Calculated properties

HISS run on interstitial F in a-InGaZnO4 cooled at a rate of 3 K ps⁻¹, fluoride site in the -1 state, F–cation distances 1.99 Å (Ga) and 2.19 Å (In), EF at the CB edge, ref. ½F2 (remark: a learned potential made the glass; not checked against measurements; one site in one model) finished: charged-state formation energy (q = -1) = -4.13 eV
HISS run on quartz (SiO2) [P3221], Mg_Si defect, total spin moment of 1 μB in the -1 charge state and 0 μB in the -2 charge state (remark: such values missed their lab check) finished: vertical emission energy for radiative electron capture at charge state -1 = 3.59 eV, vertical absorption energy for exciting an electron from the defect at charge -2 to the conduction band = 6.59 eV, vertical emission energy for radiative hole capture at charge state -2 = 2.38 eV, optical ionization energy (vertical) for hole detrapping from charge -1 = 5.38 eV
r²SCAN run on amorphous multicomponent oxide with In, Ga and Zn cations in a mole ratio of 1:1:2, Zn atom (with a share of the trapped electrons; neighbours O at 1.97, 2.00 and 2.01 Å; nearest metal In at 2.53 Å; 2.34 Å from the defect) at an O vacancy holding one H (charge -1; as H on metal; the missing O was bonded to 1 In, 1 Ga and 2 Zn; nearest metals Zn at 2.1 Å, In at 2.3 Å, Zn at 2.3 Å, Ga at 2.5 Å and Ga at 3.4 Å) (remark: not checked against measurements; a learned potential made the glass; metals trap two of the electrons, and in HSE06 such forms are almost never as stable as charge +1; includes a lasting rearrangement of the glass; without the cell's charged background, about 0.2 eV higher per unit of positive charge; with the core hole its sign may differ) finished: initial-state contribution to the Zn 1s binding energy shift from the average over Zn atoms in the defect-free film = 0.78 eV, initial-state zinc 1s core-electron binding energy minus that of the same atom without the defect = 0.61 eV
RPBE//r²SCAN+rVV10 run on bare (110) face of tungsten, inhibitor layer of dichlorodimethylsilane (bound by SiMe2Cl2 → SiC2H6* + 2 Cl*), A = 1.48 nm² per cell (remark: r2SCAN+rVV10 missed its lab check on layers' densities and losses; its electronic state is in doubt) finished: saturation coverage, until sites run out or further molecules gain over 0.7 eV less than the first = 1.3 molecules per nm²
a collision-limit estimate on r²SCAN-D4//PBE0-D3(BJ) run on the gas-phase reaction PtBr2 → PtBr + Br (remark: not checked against measurements; spin-orbit coupling is treated only roughly; the program warned about an electronic state) finished: upper-limit estimate of log10(k∞ / s⁻¹) at T = 200 °C = -19.2, upper-limit estimate of log10(k∞ / s⁻¹) at T = 300 °C = -12.9, upper-limit estimate of log10(k∞ / s⁻¹) at T = 400 °C = -8.4
DD-PBE0 run on one Cl atom replacing one O atom in amorphous In-Ga oxide (In:Ga atomic ratio 1:2), site average (remark: a learned potential made the glass; not checked against measurements) finished: O-vacancy filling reaction energy vs. ½Cl2 (q_empty = 0, q_filled = +1, EF at CBM, favorable below zero) = -1.13 eV, O-vacancy filling reaction energy vs. ½Cl2 (q_empty = +2, q_filled = +1, EF at CBM, favorable below zero) = -2.11 eV
r²SCAN+rVV10 run on wurtzite ZnO containing 25 at.% calcium relative to total cations, unstressed, disorder represented by a single Zn36Ca12O48 quasirandom cell (remark: not checked against measurements) finished: basal-plane static dielectric constant at fixed strain = 8.33, static k value along c at fixed strain = 10.34
r²SCAN-D4//ωB97X-D3(BJ) run on gas-phase dissociative ionization e⁻ + PCl2(OEt) → PCl2⁺ + OEt + 2 e⁻ (remark: not checked against measurements; a structure keeps a stray imaginary mode) finished: thermodynamic energy threshold E_thr at 0 K = 12.14 eV
PBEsol run on cubic Rh [Fm-3m], [11-2]-oriented open step edge on the (111) face, unreconstructed monolayer-high step modeled by a (354) vicinal slab with 10.7 Å terraces, at the Rh site having 6 neighbors within a radius of 3.20 Å finished: outward relaxation perpendicular to the vicinal surface relative to the bulk-terminated position = -0.14 Å, mean bond-length relaxation (d − d_bulk)/d_bulk = -2.7 %, mean energy of the filled d states (EF set to zero) = -2.21 eV
rev-vdW-DF2 on r²SCAN+rVV10 geometries run on single Br atom on freestanding graphene with one O-substituted nanopore (six-carbon ring removed, all 6 rim C atoms replaced) (remark: r2SCAN+rVV10 missed the one such barrier measured; the atom probably desorbs more easily than it passes; partly strain, at r2SCAN+rVV10's lattice constant) finished: through-sheet diffusion barrier measured from the landing position = 1.40 eV
LC-ωPBE-D3(BJ)/SMD//B3LYP-D4 with no outer waters run on ligand substitution in aqueous medium ([Ti(OH)4(H2O)2] + C3H4O4 ⇄ [TiO(C3H2O4)(H2O)3] + 2 H2O), ligand, in any protonation state: malonate (remark: not checked against measurements, and ωB97M-V/SMD's mean absolute error on binding constants is 8.1 log units) finished: log K at 25 °C = 10.4
HSE06 run on Ca-doped polar orthorhombic ZrO2 (Pca2₁) with Ca on 6.25% of cation sites and charge-compensating vacancies on 3.12% of O sites, unstressed, disorder represented by a single Zr30Ca2O62 quasirandom cell (remark: not checked against measurements; the polar phase is strongly distorted) finished: average high-frequency dielectric constant ε∞ = 4.57